In4GeTe4 [I-4] | r2SCAN+rVV10 | ΔEf: -0.37 eV atom⁻¹